Simulation summary

α-yttrium dicarbide by N12 (remark: without LO-TO splitting) → highest zone-center phonon 1713 cm⁻¹
WSe3 (Pm-3m), +1.6% biaxial strain in the (001) plane by PBEsol → volume 30 Å³ per atom
Ba2LaPdO6 (No. 225) by HSE06 → calculated band gap 0.0 eV
ilmenite-type zinc metatitanate, uniaxially strained by +2.25% along [0001] by r2SCAN → lowest optical phonon at the zone centre (negative if imaginary) 130.7 cm⁻¹, mean electronic relative permittivity 5.276, long-wavelength refractive index (mean over directions) 2.297, birefringence (extraordinary less ordinary index) -0.204
YInO3 (Pnma) by r2SCAN → lowest optical phonon at the zone centre (negative if imaginary) 46.13 cm⁻¹
C2Si3 (No. 8) by r2SCAN → density of states within about 0.4 eV of the Fermi level 0.206 states/eV per atom, highest zone-centre vibration of the computed cell 990.5 cm⁻¹
Zr2AgCd (P4/mmm) by SOGGA → elastic constant C13 96.80 GPa, elastic constant C33 162.3 GPa, elastic constant C44 77.27 GPa, Poisson's ratio (Hill average) 0.345
MoCu4Al3 (P4/mmm), on the lattice of MoRu4Al3 by PBEsol+SOC → magnetic moment 0.1 μB per atom